First-principles data

crystal  system  functional  remark  passivation reaction energy (negative if exothermic) exchanging atoms with F$_{2}$ molecules and O$_{2}$ molecules at a Fermi level at mid-gap of Ge [eV]
O dangling bond (backed by one Ge) with F in place of the O near the interface of GeO2 on Ge(001) (model 2)  in the amorphous GeO$_{2}$, 4.3 Å away from interface 2  HISS  one site in one model; not checked against measurements  -2.48